At the PBEsol level, the band of the Si-N stretch of NH bonded to Ru and Si (one mode per cell) at the reacting site after the step N-H* + RuCp2 → N-Ru(C5H5)* + CpH on β-Si3N4(0001) with 6.0 NH2/nm² and 6.0 NH/nm² (simulation cell of 1.5 nm²) (remark: not checked against measurements; the product may have lower forms) shows an infrared band strength per cell for out-of-plane polarisation of 33 km/mol. According to PBEsol, the band of the Si-O stretch of OH bonded to Si (mixed with the bend of OH bonded to Si; motion of the slab's own bonds; 6 modes per cell) at the reacting site before the step O-H* + SiMe3(NEt2) → O-SiMe2(NEt2)* + CH4 on α-cristobalite SiO2(101) with 4.9 single silanols per nm² (1.6 nm² cell) (remark: not checked against measurements) has an infrared band strength per cell for out-of-plane polarisation of 380 km/mol. According to r²SCAN+rVV10, the band of the Ge-S stretch of S bonded to Ge and Hf (mixed with the Hf-S stretch of S bonded to Ge and Hf; one mode per cell) at the reacting site after the step S-H* + Hf(NMe2)4 → S-Hf(NMe2)3* + HNMe2 on Ge(100)-(2×1) with 0.5 ML SH and 0.5 ML H (one of each on every dimer, SH all on one side of the row) (simulation cell of 1.3 nm²) (remark: not checked against measurements; the product may have lower forms) has an infrared band strength per cell for out-of-plane polarisation of 45 km/mol. According to PBEsol, the band of the bend of SiH bonded to two Si and Sn (the lower in wavenumber of 2 such; one mode per cell) at the reacting site before the step H* + H* → H2(g) (at the two atoms of one dimer (Si-H and Sn-H)) on (001)-oriented silicon (2×1 surface, bare apart from the active site) (simulation cell of 2.4 nm²) (remark: not checked against measurements) has an infrared band strength per cell for out-of-plane polarisation of 0.0 km/mol. At the r²SCAN+rVV10 level, the band of the bend of CH bonded to two C and Ru (the 3rd highest in wavenumber of 7 such; one mode per cell) at the reacting site after the step RuCp2 → C10H9Ru* + H* (RuCp2 dissociates at a C-H bond of a ring) on Ir(111) surface with a (2×2) overlayer of O in fcc hollows at 0.25 ML coverage (simulation cell of 1.0 nm²) (remark: not checked against measurements; the product may have lower forms) shows an infrared band strength per cell for out-of-plane polarisation of 0.0 km/mol. At the rev-vdW-DF2 level, the band of the rock of CH3 bonded to Si (mixed with the rock of CH3 bonded to Mo and Si; the higher in wavenumber of 2 such; one mode per cell) at the reacting site after the step SiMe3(NMe2) → SiMe3* + NMe2* on bare molybdenum (110) substrate (simulation cell of 1.1 nm²) (remark: not checked against measurements; the product may have lower forms) shows an infrared band strength per cell for out-of-plane polarisation of 0.1 km/mol. At the PBEsol level, the band of the symmetric Mo-F stretch of F bonded to Mo (one mode per cell) at the reacting site after the step MoF6 → MoF5* + F* on adsorbate-free monoclinic HfO2(-111) (simulation cell of 1.3 nm²) (remark: not checked against measurements; other bonds also changed, which the equation doesn't show; the product may have lower forms) shows an infrared band strength per cell for out-of-plane polarisation of 67 km/mol. According to r²SCAN+rVV10, the band of the bend of OH bonded to Ga and In (mixed with the bend of OH bonded to two Zn; the 3rd highest in wavenumber of 3 such; one mode per cell) at the reacting site before the step O-H* + O-AlMe2* → (O)2AlMe* + CH4 (earlier: AlMe3 monomer binds at O-H and loses Me as CH4) on amorphous InGaZnO4 with 6.9 OH per nm² (1.2 nm² cell) (remark: not checked against measurements; one small patch, and a learned potential made the glass; noisy force constants) has an infrared band strength per cell for out-of-plane polarisation of 1.0 km/mol. At the rev-vdW-DF2 level, the band of the antisymmetric N-C stretch of CH3 bonded to N (mixed with the rock of CH3 bonded to N; the higher in wavenumber of 2 such; 4 modes per cell) at the reacting site after the step Hf(NMe2)4 → Hf(NMe2)3* + NMe2* on bare Ru(0001) (1.0 nm² cell) (remark: not checked against measurements; the product may have lower forms) shows an infrared band strength per cell for out-of-plane polarisation of 5.0 km/mol. According to PBEsol, the band of the rock of CH3 bonded to N (the highest in wavenumber of 3 such; one mode per cell) at the reacting site after the step SiMe3(NMe2) → SiMe3* + NMe2* on W(110) with a (2×1) half-layer of O in threefold hollows (simulation cell of 1.1 nm²) (remark: not checked against measurements; the product may have lower forms) has an infrared band strength per cell for out-of-plane polarisation of 1.8 km/mol.